compound & symmetry & method & mean Ta-site bond distance (CN = 6) [Å] \\
\hline
CN3Nb2Ta2 & #6 & r²SCAN & 2.231 \\
calcium lanthanum tantalum oxide Ca2LaTaO6 & #12 & r²SCAN & 2.000 \\
tantalum oxide Ta2O3 & #15 & PBEsol & 2.140 \\
aluminum tantalum oxide AlTaO4 & #13 & r²SCAN & 1.999 \\
tantalum tungsten sulfide TaW2S4 & #12 & r²SCAN & 2.500 \\